polar orthorhombic ZrO2 (space group 29) with cation-site Y at 12.5% and compensating O vacancies on 3.12% of the O sublattice, (111) growth plane, 0% biaxial strain, disorder represented by a single quasi-random Zr28Y4O62 supercell by r2SCAN+rVV10 (remark: a more distorted form of the stress-free polar phase is lower) -> average effective coordination number of Y 6.8, average bond length lav of Y 2.298 Å, average effective coordination number of Zr 6.5, average bond length lav of Zr 2.138 Å, average effective coordination number of O 3.3, average bond length lav of O 2.150 Å
gas-phase CF3⁺ formation via e⁻ + CF3CH2CF3 → CF3CH2 + CF3⁺ + 2e⁻, parent molecule: 1,1,1,3,3,3-hexafluoropropane by ωB97M-V//ωB97X-D3(BJ) -> thermochemical onset at 0 K 13.15 eV
H_O (one H on an O site) in amorphous In-Ga-Zn oxide with In:Ga:Zn = 1:3:6, two H–Ga bonds (1.59 Å, 2.09 Å), first O neighbour of H at 2.56 Å, defect in the 0 charge state by r²SCAN (remark: a learned potential made the glass) -> net Bader charge of H -0.44 e
cyclo[C(CHC)CH(O)CHCCHCH]* + O* → cyclo[C(CHC)CH(O)CHCCCH]* + OH* on Ru(10-11) by optB88-vdW//rev-vdW-DF2 (remark: not checked against measurements) -> reaction energy with each species adsorbed separately 0.61 eV
MoOI adsorbed on the Mo(321) surface by detailed balance with unit sticking on r2SCAN+rVV10//rev-vdW-DF2 (remark: the same calculation in rev-vdW-DF2 missed its lab check on binding energies) -> common logarithm of the desorption rate coefficient k_des in s⁻¹ at 200 °C -62.4, common logarithm of the desorption rate coefficient k_des in s⁻¹ at 300 °C -48.3, common logarithm of the desorption rate coefficient k_des in s⁻¹ at 400 °C -38.4
amorphous organosilicate dielectric (SiCOH) averaging 0.33 methyl groups per silicon atom (simulated as Si30C10O55H30), one CH4 molecule, most stable location in one simulation box, center-to-nearest-atom distance in undisturbed glass: 3.06 Å, shortest H···H contact: 2.83 Å by r2SCAN on r2SCAN+rVV10 geometries (remark: not checked against measurements; the glass is a bond-switching model) -> solution energy (relative to the free gas, negative if bound) -0.10 eV
gas-phase oxidative addition Rh(C2H4)(acac) + Si2H6 → Rh(C2H4)(SiH3)2(acac), acac: acetylacetonate by ωB97X-D3(BJ) -> activation entropy at 298 K and 1 bar relative to the separated reactants on the singlet surface -177.7 J/(mol K), ZPE contribution to ΔH‡ relative to the separated reactants on the singlet surface 4.5 kJ mol⁻¹
methylated amorphous SiO2 (a model of SiOCH), with 2.8 Si-CH3 and 1.4 OH per nm², reaction O-H* + Ru(cymene)(chd) → O-Ru(cymene)(chd·H)* (Ru(cymene)(chd) = (1,3-cyclohexadiene)(p-cymene)ruthenium) at a full inhibitor layer of bis(dimethylamino)dimethylsilane (bound by SiMe2(NMe2)2 + H* → SiC4H12N* + C2H7N; 0.7 per nm²), 1.45 nm² cell by ωB97M-V//r2SCAN+rVV10 (remark: not checked against measurements; from a constrained structure, not a true saddle; one patch of a glass that a learned potential made; the slab may have a lower form) -> ETS relative to the separated reactants 1.04 eV, activation barrier from the adsorbed state 2.03 eV, ΔETS = ETS(with inhibitor) − ETS(without inhibitor), best site on each surface 1.14 eV
one extra Ru atom in amorphous SiC:H containing 42% H, total charge -1, EF halfway between the band edges, sample mean over cells with the metal at each cell's lowest-energy site by DD-PBE0 on r2SCAN geometries (remark: not checked against measurements; the glass is a bond-switching model) -> solution energy referenced to the isolated Ru atom -3.78 eV
isolated Cu adatom on Cu(110) by transition-state theory on RPBE with r2SCAN+rVV10's prefactor (remark: the same calculation in r2SCAN+rVV10 missed its lab check on barriers; the prefactor is assumed, and may be tenfold off) -> per-path rate constant for adatom exchange with a surface atom at 25 °C 9.9e+06 s⁻¹, per-path rate constant for adatom exchange with a surface atom at 100 °C 1.2e+08 s⁻¹, per-path rate constant for adatom exchange with a surface atom at 250 °C 2.1e+09 s⁻¹, per-path rate constant for adatom exchange with a surface atom at 400 °C 1e+10 s⁻¹
ZrSi2 (space group Cmcm), r2SCAN structure, axes c < a < b by GGA-PBEsol -> ballistic conductance per unit area across the (111) plane 0.348 ×10¹⁵ S/m²
Al(C2H5)2* + TiCl4* -> Al(C2H5)2Cl* + TiCl3* on γ-TiAl(110) with Al termination by harmonic transition-state theory on r2SCAN+rVV10//rev-vdW-DF2 (remark: the same calculation in rev-vdW-DF2 missed its lab check on barriers; the energy of spin polarization is rev-vdW-DF2's; the program warned about an electronic state; the slab's lower magnetic state isn't used; a reactant or product has no intact minimum) -> log10 of the reverse rate coefficient in s⁻¹ per surface site at 300 °C, for unit coverages of the reacting species 9.9
InGaZnO4 in the amorphous phase, O atom (bonded to 2 In and 1 Ga; 3.38 Å from the defect) at an O vacancy holding one H (charge -1; as H on metal; the missing O was bonded to 1 In, 1 Ga and 1 Zn; nearest metals In at 1.6 Å, Ga at 1.7 Å, Zn at 2.5 Å, Zn at 2.7 Å and Ga at 3.7 Å) by r²SCAN (remark: such values missed their lab check; a learned potential made the glass; metals trap two of the electrons, and in HSE06 such forms are almost never as stable as charge +1) -> NQCC C_Q for ¹⁷O 5.67 MHz, quadrupole asymmetry parameter η 0.65
clean (001) facet of m-HfO2, etch step SF4(g) → F (on 1 Hf) + F (on 2 Hf) + SF2 (on 1 O) (SF4 breaking its S-F bond), 1.06 nm² slab cell by RPBE//r2SCAN+rVV10 (remark: not checked against measurements; the surface is metastable, as it has a lower form) -> energy of the product relative to the separated reactants -3.64 eV
amorphous oxide of In and Ga in the atomic ratio 2:1, In atom (neighbours O at 2.05, 2.09, 2.12, 2.20 and 2.22 Å; nearest metal Ga at 3.10 Å), quenched, defect-free, sample ID 2 by LAK ΔSCF on r2SCAN geometries (remark: not checked against measurements; a learned potential made the glass) -> ΔEB(In 3d) with respect to the pristine-film In average -0.02 eV
[1-210](30-34) STGB of hcp Zr by r²SCAN (remark: r2SCAN puts another bulk phase lower; may depend on the cell's size) -> distance of closest approach between Zr atoms 2.83 Å
SiH2CH2⁺ + H dissociation channel of the isolated, rearranged CH2SiH3⁺ ion, parent molecule: silylmethyl radical by ωB97M-V//ωB97X-D3(BJ) (remark: not checked against measurements) -> D(0 K) 4.13 eV
gaseous V(NEtMe)2⁺, triplet, cation of: bis(ethylmethylamido)vanadium by ωB97X-D3(BJ) -> vibrational zero-point energy 6.048 eV
gas-phase ligand-exchange TS for MoI4 + Si2H6 → MoHI3 + SiH3SiH2I, reaction in the triplet state by ωB97X-V -> Si-I distance (forming bond) 2.90 Å, Si–I Mayer bond order (forming bond) 0.45
diamond cubic silicon (space group No. 227), C interstitial defect next to an O interstitial defect, charge 0, Cs symmetry, local vibrational mode: the highest of 5 by r²SCAN -> change in harmonic wavenumber when the defect's carbon-12 atom is replaced by carbon-13 -37.7 1/cm, Δω_harm (²⁸Si→³⁰Si, one Si at 1.78 Å from defect C) -2.6 1/cm
TMGa on the bare InP(110) surface, adsorbed as the whole molecule, 0.68 per square nanometre by HSE06-D3//r2SCAN+rVV10 (remark: the same calculation in r2SCAN+rVV10 missed its lab check; at best metastable, as a reacted form is lower in r2SCAN+rVV10) -> adsorption energy, defined as E(adsorbate/surface) − E(surface) − E(free adsorbate) -1.36 eV
a-InGaZnO (In:Ga:Zn = 5:1:3), O atom (neighbours Ga at 1.97 Å (which has 6 O), In at 2.10 Å (6 O), In at 2.11 Å (6 O), In at 2.40 Å (5 O)), quenched, defect-free, sample ID 4 by LAK ΔSCF on r2SCAN geometries (remark: not checked against measurements; a learned potential made the glass) -> ΔEB(O 1s) with respect to the pristine-film O average -0.21 eV
nitrogen substituting for oxygen in amorphous indium gallium zinc oxide (In:Ga:Zn = 3:2:1), fourfold-coordinated O site, originally 1.91 Å from Ga, 2.17 and 2.21 Å from two In, 2.24 Å from Zn, Fermi level at the bottom of the conduction band, ½N2 and ½O2 as references by HSE (remark: a learned potential made the glass; not checked against measurements, and a related check on crystals missed; a single hole may be bound too weakly; one site in one model) -> E_form, charge state 0 4.70 eV
polar orthorhombic HfO2 (space group Pca2_1) with 6.25% of the cations replaced by Mg and 12.5% by Ta, σ = 0, Hf26Ta4Mg2O64 SQS (one configuration), monodomain, direction 1 = longest axis, direction 3 = +P defined from the fluorite structure by LDA (remark: not checked against measurements) -> stiffness coefficient C11 401 GPa, stiffness coefficient C22 401 GPa, stiffness coefficient C33 390 GPa, stiffness coefficient C23 132 GPa, stiffness coefficient C13 120 GPa, stiffness coefficient C12 158 GPa